Simulation summary

Calculations on the (As_N–Fe_Ga) defect complex in hexagonal gallium nitride (charge +2, spin 5/2, about Cs symmetry, nucleus: Ga with 4 N at 1.93 to 1.96 Å, 3.29 Å from the atom with the most spin, mean of 2 alike) with r²SCAN on HSE06 geometries (remark: a state with opposed spins is lower; not HSE06's ground state; not a gapped ground state in this method; the isotropic part lacks core polarization; in a test radical the isotropic part was over 25% off the all-electron value) yield a gallium-69 contact hyperfine constant of 7.06 MHz and a dipolar hyperfine coupling T(⁶⁹Ga) (A∥ = A_iso + 2T) of 1.23 MHz.

Calculations on Ca on Ga's site next to interstitial Li in β-Ga2O3 [C2/m] (charge +1, spin 1/2, on the Ga site with 6 O at a mean 2.00 Å, about C1 symmetry, nucleus: Ga with 6 O at 1.94 to 2.07 Å, 2.07 Å from the atom with the most spin) with DD-PBE0 on HSE06 geometries (remark: the isotropic part lacks core polarization) yield a gallium-69 contact hyperfine constant of -43.1 MHz and a dipolar hyperfine coupling T(⁶⁹Ga) (A∥ = A_iso + 2T) of -0.49 MHz.